r²SCAN run on TaMnCoAl in F-43m, +2.4% biaxial strain in the (110) plane finished: E_strain = 20.25 meV per atom, average of the two in-plane principal stresses (tension taken as positive) = 10.05 GPa
GGA-PBEsol run on CsTmS2 in #166, (0001)-plane biaxial strain: -1% (remark: doubtful: the reference from which the result counts may be unsound) finished: E_strain = -6.981 meV per atom
MACE-MPA-0 (machine-learned potential) run on CdGa4Sb4S in R3m, +2.4% uniaxial strain along [11-20] finished: E_strain = 3.086 meV per atom, axial stress under uniaxial loading (tensile positive) = 1.405 GPa
rigid-ion Morse (force field) run on high-temperature hexagonal barium aluminum oxide, under uniaxial strain of +1.2% in the [0001] direction finished: E_strain = 1.115 meV per atom, axial stress under uniaxial loading (tensile positive) = 2.021 GPa
GGA-PBEsol run on CaMn2Sb2 in #164, +3% (0001) biaxial strain, out-of-plane dimension fixed (remark: not the ground state; doubtful) finished: E_strain = 10.70 meV per atom
r²SCAN run on Mg2Sc2Pt3 in R-3m, +3% biaxial strain in the (0001) plane, other dimensions held (remark: doubtful) finished: E_strain = 25.54 meV per atom
r²SCAN run on Nb4VRh5 in #123, +1.5% (001) biaxial strain, out-of-plane dimension fixed (remark: doubtful) finished: E_strain = 10.59 meV per atom
r2SCAN+D3(BJ)-ATM+SOC run on niobium monoarsenide in #109, sheared by +1.5% between the [100] and [001] axes finished: E_strain = 0.969 meV per atom, shear stress component = 1.206 GPa
PET-MAD-S 1.6 (machine-learned potential) run on Mg6RhPt5 in #65, -4.5% [010] uniaxial strain, lateral dimensions fixed finished: E_strain = 20.67 meV per atom, axial stress under uniaxial loading (tensile positive) = -10.24 GPa
r²SCAN run on In6WO12 in #148, (11-20)-plane biaxial strain: +1.5% finished: E_strain = 4.160 meV per atom, average of the two in-plane principal stresses (tension taken as positive) = 3.779 GPa
PET-OMat-S (machine-learned potential) run on Ti2NbSb in #40, -2.25% (001) biaxial strain, out-of-plane dimension fixed finished: E_strain = 15.98 meV per atom, average of the two in-plane principal stresses (tension taken as positive) = -6.663 GPa
r²SCAN run on Ru2Al3 in #139, under uniaxial strain of -1.5% in the [100] direction finished: E_strain = 2.969 meV per atom, axial stress under uniaxial loading (tensile positive) = -4.643 GPa
r²SCAN run on Hf4ZrSnN8 in #38, +2.4% [010] uniaxial strain, lateral dimensions fixed (remark: doubtful) finished: E_strain = 11.68 meV per atom
Vashishta (force field) run on keatite (silicon(IV) oxide), under uniaxial strain of -4.5% in the [110] direction finished: E_strain = 3.796 meV per atom, axial stress under uniaxial loading (tensile positive) = -1.888 GPa
r²SCAN run on ordered In0.5Ga0.5P0.25Sb0.75 in #156, (0001)-plane biaxial strain: -1.6% finished: E_strain = 5.418 meV per atom, average of the two in-plane principal stresses (tension taken as positive) = -1.841 GPa
CHGNet 0.3.0+D3(BJ) (machine-learned potential) run on ordered Ga0.75Al0.25Te0.25Se0.75 in #156, (0001)-plane biaxial strain: +1.5% finished: E_strain = 2.914 meV per atom, average of the two in-plane principal stresses (tension taken as positive) = 1.016 GPa
MACE-MPA-0 (machine-learned potential) run on Ta4CrW3N4 in I4mm, +1.5% biaxial strain in the (001) plane finished: E_strain = 8.312 meV per atom, average of the two in-plane principal stresses (tension taken as positive) = 7.227 GPa
MACE-MPA-0 (machine-learned potential) run on Ag12NiIn3 in #123, under uniaxial strain of +2.4% in the [001] direction finished: E_strain = 0.978 meV per atom, axial stress under uniaxial loading (tensile positive) = 0.753 GPa
MACE-MPA-0 (machine-learned potential) run on AgAu2Pb in #36, (100)-plane biaxial strain: -1.5% finished: E_strain = 1.034 meV per atom, average of the two in-plane principal stresses (tension taken as positive) = -0.480 GPa
GFN1-xTB (tight binding) run on Nb7Ru in #229, under uniaxial strain of +3% in the [001] direction finished: E_strain = 5.688 meV per atom, axial stress under uniaxial loading (tensile positive) = 3.190 GPa
Stillinger-Weber (force field) run on Zn3SSeTe in #44, under uniaxial strain of +3% in the [010] direction finished: E_strain = 6.692 meV per atom, axial stress under uniaxial loading (tensile positive) = 2.909 GPa
PET-OMat-S (machine-learned potential) run on HfCu4Zn in #216, under uniaxial strain of -1.5% in the [110] direction finished: E_strain = 1.603 meV per atom, axial stress under uniaxial loading (tensile positive) = -2.500 GPa
GGA-PBEsol run on Co7Sn in #225, under uniaxial strain of +2.4% in the [110] direction finished: E_strain = 4.225 meV per atom, axial stress under uniaxial loading (tensile positive) = 4.622 GPa
GGA-PBEsol run on ordered Mg0.5Hg0.5PbAs2 in #82, (001)-plane biaxial strain: -0.5% finished: E_strain = 0.252 meV per atom, average of the two in-plane principal stresses (tension taken as positive) = -0.257 GPa